First-principles data

crystal; space group; method; result
Ga2MnTi6; P-62m; r²SCAN; "abs(CQ) for Ga 42.2 MHz; maximum gallium nuclear quadrupole resonance (NQR) frequency 21.1 MHz"
LaO8TlW2; C2/m; r²SCAN; conduction-band effective mass 5.80 m_0
Ba2GaGeTe5; Cmc21; r2SCAN+rVV10; "occupied Ge 4s band centre relative to EF -7.43 eV; number of electrons in occupied 4p states per Ge atom 2.2; number of electrons in occupied 5s states per Te atom 1.8; occupied Te 5s band centre relative to EF -10.45 eV; number of electrons in occupied 5p states per Te atom 4.7; occupied Te 5p band centre relative to EF -1.81 eV"
Sr2Rh4InBi3; P-4m2; r²SCAN; "distance between the nearest rhodium and bismuth atoms 2.67 angstrom; distance between the nearest rhodium and indium atoms 2.71 angstrom; distance between the nearest strontium and bismuth atoms 3.52 angstrom"
Al3Au2Sr2; C2/m; r²SCAN; "interband contribution to ε2 at 3 eV 9.8; interband contribution to ε2 at 5 eV 4.3"
C15H15ClO6; P21; r2SCAN+rVV10; "distance between the nearest carbon and hydrogen atoms 1.08 angstrom; distance between the nearest carbon and oxygen atoms 1.20 angstrom; dNN(C–C) 1.38 angstrom; distance between the nearest carbon and chlorine atoms 1.74 angstrom"
Sr2Cu2O5; Pbam; r²SCAN; incompressibility 125 GPa
Ba3Au8Bi3; C2/m; r2SCAN+rVV10; density of states at the Fermi level with spin-orbit coupling 0.34 per eV per atom
Rb5S6U; C2/m; HSE; "largest sphere-integrated U moment magnitude 0.27 μ_B; largest sphere-integrated S moment magnitude 0.23 μ_B"
B4O12PuSc3; C2; r²SCAN; "absolute value of the spin moment μS at the Pu site (SOC included) 4.31 μ_B; net spin moment with SOC 4.85 μB per formula unit"
Ba4In2P; I4/mmm; r²SCAN; "real part of the dielectric constant at a wavelength of 633 nm 2.2; absorptive part ε2 of the complex permittivity for 633 nm light 7.5"
F5Hg2Na; Cmcm; r²SCAN; "electric field gradient (EFG) Vzz at sodium nuclei 0.94 ×10²¹ V/m²; asymmetry parameter η of the Na EFG tensor 0.36; abs(CQ) for Na 2.36 MHz; maximum sodium nuclear quadrupole resonance (NQR) frequency 1.20 MHz"